reaction 1/2 [RhCl(CO)2]2(g) + 1/3 H2(g) → Rh(s) + 2 CO(g) + 2/3 HCl(g) + 1/3 Cl(g)
functional: r2SCAN+rVV10//rev-vdW-DF2
remark: this method missed its lab check, putting depositions too far uphill
electronic reaction energy: 2.51 eV
reaction free energy with each gas at 1 bar (200 °C): 0.97 eV
reaction free energy with each gas at 1 bar (300 °C): 0.67 eV
reaction free energy with each gas at 1 bar (400 °C): 0.38 eV

reaction Mo(PhEt)2(g) + 16 H2O(g) → Mo(s) + 16 CO(g) + 26 H2(g), PhEt: ethylbenzene
functional: rev-vdW-DF2
remark: this method missed its lab check, putting depositions too far uphill
electronic reaction energy: 27.68 eV
reaction free energy with each gas at 1 bar (200 °C): 6.20 eV
reaction free energy with each gas at 1 bar (300 °C): 2.88 eV
reaction free energy with each gas at 1 bar (400 °C): -0.48 eV

Ir(CH2CHCH2)3(g) + 9 O2(g) → Ir(s) + 9 CO2(g) + (15/2) H2(g)
functional: RPBE//rev-vdW-DF2
remark: this method missed its lab check, putting depositions too far uphill
electronic reaction energy: -36.08 eV
reaction free energy with each gas at 1 bar (200 °C): -40.60 eV
reaction free energy with each gas at 1 bar (300 °C): -41.32 eV
reaction free energy with each gas at 1 bar (400 °C): -42.06 eV

the reaction 3 IrF6(g) + 35/4 SiH4(g) → Ir3Si5(s) + 15/4 SiF4(g) + 16 H2(g) + 3 HF(g)
functional: RPBE//rev-vdW-DF2
remark: this method missed its lab check, putting depositions too far uphill
electronic reaction energy: -40.08 eV
reaction free energy with each gas at 1 bar (200 °C): -45.85 eV
reaction free energy with each gas at 1 bar (300 °C): -46.99 eV
reaction free energy with each gas at 1 bar (400 °C): -48.17 eV